Simulation summary

| crystal | symmetry | system | method | remark | result |
|---|---|---|---|---|---|
| MgS | Cmc21 | - | LAK | - | hole effective mass (harmonic mean over directions) 0.828 m_e |
| CuV2O6 | P-1 | (110) surface, 9.6 Å film | PBEsol | - | electron affinity (EA) 7.44 eV |
| monoclinic CaGe2O5 | - | nickel on the germanium site (Ni(Ge)) (6-fold site), on 1 of 8 sublattice sites | HSE06 | - | unit-cell edge length a 6.546 Å; lattice constant b 8.755 Å; c 6.908 Å; average bond length at the dopant site (6 nearest neighbors) 1.873 Å; change in cell volume per atom -1.023 % |
| dititanium carbide | P-3m1, no. 164 | - | HSE06 | - | calculated band gap 0.00 eV |
| Ti3MoCo2 | P4/mmm, no. 123 | - | PBEsol | - | volume per atom 13.5 Å3/atom |
| Nb6Mo5Mn | Immm, no. 71 | - | SevenNet-l3i5 (machine-learned potential) | - | lowest optical phonon frequency at Γ (imaginary shown as negative) 82.13 cm-1 |
| MgCd3Zn2S6 | P31m, no. 157 | - | PBEsol | - | θ_D from elastic constants 265.3 K |
| Ti2TaAl9 | C2/m, no. 12 | (100) surface, 13.7 Å slab | HSE06 | doubtful: it includes the strain energy of another functional's geometry | surface formation energy 1.70 J m⁻² |
| AlSiS3 | P-31m | - | PET-OMAD-S+D3(BJ) (machine-learned potential) | - | modulus of rigidity (Hill average) 27.06 GPa; VRH-averaged elastic modulus E 67.40 GPa; C11 179.0 GPa; C12 49.75 GPa; C13 -16.72 GPa; C33 73.40 GPa |
| CoAgCu | P2/m, no. 10 | - | HSE06 | - | density of states within about 0.4 eV of the Fermi energy 0.259 states/eV per atom; spin polarisation near the Fermi level -22.31 %; highest spin magnetic moment among all atomic sites 2.293 Bohr magnetons |
| Nb2WMo | F-43m | - | SCAN | - | density of states within about 0.4 eV of the Fermi energy 0.646 states/eV per atom |
| Sb3AsS6 | - | atomically thin sheet | TASK | doubtful | E_vac − E_VBM 5.50 eV |
| BaPd4B | Pnma, no. 62 | (001) surface, 6.0 Å slab | HSE06 | - | calculated band gap 0.00 eV |
| Nb4W2Mo3 | P-3m1, no. 164 | (11-20) surface, 4.5 Å slab | PBEsol | - | vacuum work function 4.49 eV |
| ordered BaSr0.75Ca0.25Bi | I-42m, no. 121 | - | HSE06 | - | formation enthalpy -0.81 eV atom⁻¹ |
| ordered MoSe1.8Te0.2 | Cm, no. 8 | - | MS-PBEl | doubtful: it includes the strain energy of another functional's geometry | formation enthalpy -0.57 eV atom⁻¹ |
| ZrAu2Al2 | P4/nmm, no. 129 | (100) surface, 4.1 Å slab | PET-OMat-S (machine-learned potential) | - | surface formation energy 1.14 J m⁻² |
| Sc2In3AlN6 | P31m, no. 157 | oxygen on the nitrogen site (O(N)) (next to 3 In and 1 Sc), x_O = 5.56% | r2SCAN | - | optical reflectance for 589 nm light 14.91 %; index of refraction at 589 nm 2.256; index of refraction at 193 nm 2.145; 193 nm extinction coefficient 1.793 |
| BaTiS4 | C2/c, no. 15 | zirconium on the titanium site (Zr(Ti)), on 1 of 8 sublattice sites | optPBE-vdW | - | calculated widest band gap in the vicinity of the Fermi level 1.434 eV; calculated E_LUMO − E_HOMO 1.434 eV |
| Zr5Ru4Ni | P4/mmm, no. 123 | - | HSE12s | - | calculated band gap 0.00 eV |
| In2S2Se | R-3m, no. 166 | atomically thin sheet, 2L | rVV10 | doubtful: the cells may differ in a second way, such as a distortion that only some of them made, so their differences needn't come from the stated change | electron band mass 0.28 m_e |
| In4N2PAs | P1, no. 1 | - | PET-MAD-S 1.6 (machine-learned potential) | - | volume per atom 20.9 Å3/atom |
| MgPt7Sb2P2 | C2/m, no. 12 | germanium on the antimony site (Ge(Sb)), on 1 of 8 sublattice sites | r2SCAN | - | density of states within about 0.4 eV of the Fermi energy 0.373 states/eV per atom |
| Fe4Ni3Pt3Cu2 | I4/mmm, no. 139 | - | EAM (force field) | - | modulus of rigidity (Hill average) 49.14 GPa; VRH-averaged elastic modulus E 134.8 GPa; highest Γ-point phonon frequency of the simulation cell 273.1 cm-1; mixing energy relative to Fe2Ni3Cu and Fe2Pt3Cu in the P4/mmm structure -25.95 meV atom⁻¹; Poisson's ratio ν_H in the Hill approximation 0.371; longitudinal sound velocity v_l (polycrystalline) 4.285 km/s |
| TiRh2Al | I4/mmm, no. 139 | neutral rhodium-site vacancy (V(Rh)), 32 atoms/cell | r2SCAN+SOC | - | density of states within about 0.4 eV of the Fermi energy 0.358 states/eV per atom |
| V5Mn6Ge | Cmmm, no. 65 | - | PBEsol | without LO-TO splitting | top zone-centre optical mode 368 cm-1 |
| ordered In0.2Ga0.4Al0.4P | Cm, no. 8 | (010) surface, 5.9 Å slab | HSE06 | - | electron affinity (EA) 4.76 eV |
| Be4B | P4/nmm | neutral B vacancy, 40-atom cell, B-rich | MS-B86bl | - | defect formation enthalpy ΔH_f 2.03 eV |
| ordered YTe0.5Se0.5 | P63/mmc, no. 194 | (11-20) surface, 8.2 Å slab | PET-MAD-S 1.6 (machine-learned potential) | - | surface formation energy 0.85 J m⁻² |
| ordered LaP0.8As0.2 | Immm, no. 71 | (010) surface, 12.0 Å slab | HISS+SOC | - | calculated minimum direct band gap 0.286 eV |
| Nb7Ir6 | R-3m, no. 166 | neutral niobium-site vacancy (V(Nb)) (8-fold site), 52 atoms/cell | PBEsol | - | density of states within about 0.4 eV of the Fermi energy 0.850 states/eV per atom |
| SnTe2 | R-3m | - | LDA | - | density of states within about 0.2 eV of the Fermi energy 0.637 states/eV per atom |